Simulation summary

formula; system; theory; remark; Bader partial charge on the reacting Si atom in the transition-state structure [e]; Bader partial charge on the reacting F atom in the transition-state structure [e]; Bader partial charge on the reacting Mo atom in the transition-state structure [e]; Bader partial charge on the reacting Cl atom in the transition-state structure [e]
a-SiO2 with 4.1 F/nm²; reaction F* + MoOCl4 → Cl* + MoOFCl3, 1.45 nm² cell; r2SCAN+rVV10; "one patch of a glass that a learned potential made; the slab has a lower form"; 3.31; -0.72; 2.50; -0.71